{"formula": "PbRb2Sb2", "sg": "Ibam", "xc": "GGA-PBEsol", "lowest optical phonon frequency at Γ (imaginary shown as negative) [cm⁻¹]": 29.97}
{"formula": "MgAu2SiSe4", "sg": "I-42m", "xc": "HSE", "lowest optical phonon frequency at Γ (imaginary shown as negative) [cm⁻¹]": -26.17}
{"formula": "Al2BAs2Sb", "sg": "Imm2", "xc": "PET-OMat-S+D3(BJ) (machine-learned potential)", "lowest optical phonon frequency at Γ (imaginary shown as negative) [cm⁻¹]": 92.93, "orientation-averaged phonon thermal conductivity at 300 K [W/(m·K)]": 58.20, "κl,avg (300 K, no isotope scattering) [W/(m·K)]": 59.57}
{"formula": "GaSiO3", "sg": "P-31m", "case": "+2.25% shear strain between [0001] and [11-20]", "xc": "r²SCAN", "lowest optical phonon frequency at Γ (imaginary shown as negative) [cm⁻¹]": 189.2, "ε∞ (isotropic average)": 3.305, "directionally averaged long-wavelength refractive index": 1.818}
{"formula": "WP2", "sg": "C2/m", "case": "-1.5% uniaxial strain along [100]", "xc": "GGA-PBEsol", "lowest optical phonon frequency at Γ (imaginary shown as negative) [cm⁻¹]": 139.4}
{"formula": "OsSrCs2O6", "sg": "Fm-3m", "case": "on the lattice of Rb2SrOsO6", "xc": "r²SCAN", "lowest optical phonon frequency at Γ (imaginary shown as negative) [cm⁻¹]": 95.00, "ε∞ (isotropic average)": 4.264, "directionally averaged long-wavelength refractive index": 2.065, "birefringence (ne − no)": 0.000}
{"formula": "PbNiCoCd", "sg": "F-43m", "xc": "r²SCAN", "lowest optical phonon frequency at Γ (imaginary shown as negative) [cm⁻¹]": 115.2}
{"formula": "HgF", "sg": "I4/mmm", "xc": "HSE06+D3", "lowest optical phonon frequency at Γ (imaginary shown as negative) [cm⁻¹]": 36.33}
{"formula": "In3ScSe6", "sg": "R3m", "xc": "r2SCAN+D3(BJ)", "lowest optical phonon frequency at Γ (imaginary shown as negative) [cm⁻¹]": -67.22}
{"formula": "Ag5Si", "sg": "P-62m", "xc": "PET-OMat-S (machine-learned potential)", "lowest optical phonon frequency at Γ (imaginary shown as negative) [cm⁻¹]": -47.52}
{"formula": "Fe3Mn2", "sg": "C2/m", "xc": "GGA-PBEsol", "lowest optical phonon frequency at Γ (imaginary shown as negative) [cm⁻¹]": 126.0}
{"formula": "In5NP2As2", "sg": "R3m", "xc": "r²SCAN", "lowest optical phonon frequency at Γ (imaginary shown as negative) [cm⁻¹]": 33.22}
{"formula": "Ca2La2Ir", "sg": "P4/mmm", "xc": "GGA-PBEsol", "lowest optical phonon frequency at Γ (imaginary shown as negative) [cm⁻¹]": 59.65, "phonon contribution to the basal-plane electrical resistivity at 300 K [μΩ-cm]": 49.08, "phonon contribution to the c-axis resistivity at 300 K [μΩ-cm]": 52.61, "electron-phonon coupling constant λ": 0.315, "electron mean free path at 300 K [nm]": 5.978}
{"formula": "Ag2Ba2SeTeH2", "sg": "P4mm", "case": "on the lattice of Ba2Ag2SeTeF2", "xc": "HSE", "lowest optical phonon frequency at Γ (imaginary shown as negative) [cm⁻¹]": 47.84}
{"formula": "Heusler Co2MnSi", "xc": "GGA-PBEsol", "lowest optical phonon frequency at Γ (imaginary shown as negative) [cm⁻¹]": 264.7}
{"formula": "rhombohedral InSe", "case": "at 4.5 GPa", "xc": "rev-vdW-DF2", "lowest optical phonon frequency at Γ (imaginary shown as negative) [cm⁻¹]": 41.00}
{"formula": "Ga2In4Sb5As", "sg": "P3m1", "xc": "r²SCAN", "lowest optical phonon frequency at Γ (imaginary shown as negative) [cm⁻¹]": 25.32, "orientation-averaged phonon thermal conductivity at 300 K [W/(m·K)]": 10.50, "in-plane (⊥ c) lattice thermal conductivity at 300 K [W/(m·K)]": 11.71, "κl,avg (300 K, no isotope scattering) [W/(m·K)]": 10.57}
{"formula": "Sc3Ni2Zn", "sg": "P4/mmm", "case": "+2.4% biaxial strain in the (100) plane", "xc": "PET-OMat-S (machine-learned potential)", "lowest optical phonon frequency at Γ (imaginary shown as negative) [cm⁻¹]": 86.88}
{"formula": "BiSr2Cl2", "sg": "I4/mmm", "xc": "SevenNet-0 (machine-learned potential)", "lowest optical phonon frequency at Γ (imaginary shown as negative) [cm⁻¹]": 46.83}
{"formula": "Pt3RhCa2", "sg": "R-3m", "case": "+6.75% shear strain between [1-100] and [0001]", "xc": "GGA-PBEsol", "lowest optical phonon frequency at Γ (imaginary shown as negative) [cm⁻¹]": 75.21}
{"formula": "BaPO3", "sg": "C2/m", "xc": "MACE-MPA-0 (machine-learned potential)", "lowest optical phonon frequency at Γ (imaginary shown as negative) [cm⁻¹]": -290.4}
{"formula": "Al5Ga2As2Sb5", "sg": "R3m", "case": "+2.4% uniaxial strain along [0001], other dimensions held", "xc": "PET-OMat-S (machine-learned potential)", "lowest optical phonon frequency at Γ (imaginary shown as negative) [cm⁻¹]": 28.87}
{"formula": "HgAg2GeS2Se2", "sg": "Fmm2", "xc": "r²SCAN", "lowest optical phonon frequency at Γ (imaginary shown as negative) [cm⁻¹]": 11.14}
{"formula": "Ni3Cd2Si", "sg": "R-3m", "xc": "LDA", "lowest optical phonon frequency at Γ (imaginary shown as negative) [cm⁻¹]": 113.5}
{"formula": "RbCsS", "sg": "F-43m", "xc": "r²SCAN", "lowest optical phonon frequency at Γ (imaginary shown as negative) [cm⁻¹]": 70.38, "orientation-averaged phonon thermal conductivity at 300 K [W/(m·K)]": 1.308, "κl,avg (300 K, no isotope scattering) [W/(m·K)]": 1.310}
{"formula": "GaZn2Ti", "sg": "P4/mmm", "xc": "GGA-PBEsol", "lowest optical phonon frequency at Γ (imaginary shown as negative) [cm⁻¹]": 145.9, "phonon contribution to the basal-plane electrical resistivity at 300 K [μΩ-cm]": 9.435, "phonon contribution to the c-axis resistivity at 300 K [μΩ-cm]": 12.47, "electron-phonon coupling constant λ": 0.171, "electron mean free path at 300 K [nm]": 15.05}
{"formula": "B4P2AsSb", "sg": "P-4m2", "xc": "GFN1-xTB (tight binding)", "lowest optical phonon frequency at Γ (imaginary shown as negative) [cm⁻¹]": 103.7}
{"formula": "TlHBr", "sg": "Immm", "xc": "PET-MAD-S 1.6 (machine-learned potential)", "lowest optical phonon frequency at Γ (imaginary shown as negative) [cm⁻¹]": 21.95}
{"formula": "delafossite GaCuO2", "case": "+1% biaxial strain in the (10-10) plane", "xc": "PET-OMat-S+D3(BJ) (machine-learned potential)", "lowest optical phonon frequency at Γ (imaginary shown as negative) [cm⁻¹]": 123.3}
{"formula": "NbSr2O4", "sg": "I4/mmm", "case": "+2% uniaxial strain along [110]", "xc": "HSEsol", "lowest optical phonon frequency at Γ (imaginary shown as negative) [cm⁻¹]": 80.71}
{"formula": "Zn2CdMgS4", "sg": "R3m", "case": "-3.6% uniaxial strain along [11-20], other dimensions held", "xc": "r²SCAN", "lowest optical phonon frequency at Γ (imaginary shown as negative) [cm⁻¹]": 37.65, "ε∞ (isotropic average)": 5.022, "directionally averaged long-wavelength refractive index": 2.241}
{"formula": "TiRhPdAg", "sg": "Pmmm", "case": "on the lattice of ZrRhPdAg", "xc": "r²SCAN", "lowest optical phonon frequency at Γ (imaginary shown as negative) [cm⁻¹]": -73.08}